Calculated properties

S7SeSn3Ti (Cm), isolated sheet, 1 layer | GGA-PBEsol | E_vac − E_CBM 6.1 eV
CHf2Si (Pmn2_1) | r²SCAN (remark: doubtful: it includes the strain energy of another functional's geometry) | formation energy per atom -0.5 eV atom⁻¹
HfZrSi2Se2 (Imma) | GGA-PBE (remark: doubtful: it includes the strain energy of another functional's geometry) | alloy formation enthalpy from the P4/nmm parent compounds ZrSiSe and HfSiSe -0.157 meV per atom
WMoN2 (Pmm2), neutral N vacancy (next to 2 Mo and 4 W), 32-atom cell, from the pure elements | r²SCAN (remark: doubtful: it includes the strain energy of another functional's geometry) | formation energy E_f 0.2 eV
SnSb2Te4 (R-3m), neutral Te-on-Sn antisite, 28-atom cell | MS2 | calculated E_gap (HOMO-LUMO) 0.000 eV
HSi (P-3m1), isolated sheet, 2 layers | PBE0@PBE | E_vac − E_CBM 2.3 eV
PbSe2SnTe (R3m), Br_Te defect, 1 in 7 | rVV10 | electronic DOS in a window of about ±0.4 eV centered on the Fermi energy 0.498 states/eV per atom
2H-Ge, (11-20) face, 12.0 Å film, hydrogen-capped | GGA-PBEsol | centre-to-centre vertical distance between the film's highest and lowest atoms other than hydrogen 9.928 angstrom | shortest distance between non-H atoms 2.437 angstrom
HfO6PbSrTi (Pmm2) | r²SCAN (remark: doubtful: it includes the strain energy of another functional's geometry) | formation energy per atom -3.2 eV atom⁻¹
Ge2Si3 (C2/m), (001) face, 16.0 Å film, hydrogen-capped | LDA | E_vac − E_CBM 3.7 eV
Li2TaNbO6 (R-3), (11-20) surface, 5.2 Å film | GGA-PBE | film thickness t from the outermost nuclear positions 4.782 angstrom
Al2AsP (P3m1), (11-20) face, 5.9 Å film | HSE06@PBE | calculated Eg (direct) 2.132 eV
zinc blende BeS (F-43m) | GGA-PBEsol (remark: doubtful: it includes the strain energy of another functional's geometry) | formation energy per atom -1.1 eV atom⁻¹ [expt.: formation enthalpy -55.8 kcal/mol (298 K)]
STeW (R3m), isolated sheet, 1 layer | GGA-PBE (remark: doubtful) | E_vac − E_CBM 4.4 eV
hcp Ag, Ge_Ag defect, 1 in 36 | r²SCAN | electronic DOS in a window of about ±0.4 eV centered on the Fermi energy 0.266 states/eV per atom
BaSrTi2O6 (Pm), neutral Ti vacancy, 30-atom cell | HSE | calculated max. energy gap near EF 1.789 eV | calculated E_gap (HOMO-LUMO) 0.000 eV | cell spin magnetic moment 4 μ_B | max. atomic spin moment ms 0.655 μ_B [expt.: Ba0.5Sr0.5TiO3 (alloy, Pm-3m): optical gap 3.2 eV (film, spin-coated at 8000 rpm on Si(100), annealed 850 C, reflectance Tauc plot)]